| formula | space group | theory | ρ [g/cc] | energy relative to competing phases [meV per atom] | atomization energy per atom [eV atom⁻¹] | density of states at the Fermi level [per eV per atom] |
|---|---|---|---|---|---|---|
| TaFe2As3 | P21/m, No. 11 | r2SCAN+rVV10 | 9.32 | 86 | 4.81 | 0.43 |